1. K4Pd2Te3Se (space group #8): r²SCAN (remark: doubtful) mean high-frequency relative permittivity 6.780, static refractive index n(0) averaged over directions 2.604
2. Zn3SeTe2 (space group #44): GGA-PBEsol (remark: doubtful) mean high-frequency relative permittivity 8.646, isotropic average of the lattice thermal conductivity tensor at 300 K 11.58 W m⁻¹ K⁻¹, average lattice thermal conductivity of the isotopically pure crystal at 300 K 11.98 W m⁻¹ K⁻¹, static refractive index n(0) averaged over directions 2.941
3. Cs2PdBr3Cl (space group #38): EV93 mean high-frequency relative permittivity 2.646, static refractive index n(0) averaged over directions 1.627
4. RbK2Cu3As2 (space group #166): LDA (remark: doubtful) mean high-frequency relative permittivity 8.676, static refractive index n(0) averaged over directions 2.946
5. lanthanum oxide (space group #60): GGA-PBEsol mean high-frequency relative permittivity 4.703, static refractive index n(0) averaged over directions 2.169; vs lab value: La2O3 (P-3m1): electronic permittivity 4 (from refractive index squared); La2O3 (phase not stated): refractive index 1.88 (at 525 nm, approximate, for 500-550 nm)
6. Al5As4Sb (space group #160): GGA-PBEsol (remark: doubtful) mean high-frequency relative permittivity 10.13, static refractive index n(0) averaged over directions 3.184
7. Cs2GeClBr5 (space group #107): GGA-PBEsol (remark: doubtful) mean high-frequency relative permittivity 3.658, static refractive index n(0) averaged over directions 1.913
8. Ba2BiTaO6 (space group R-3): SG4 mean high-frequency relative permittivity 5.663, static refractive index n(0) averaged over directions 2.380, optical anisotropy Δn (n_e − n_o) -0.023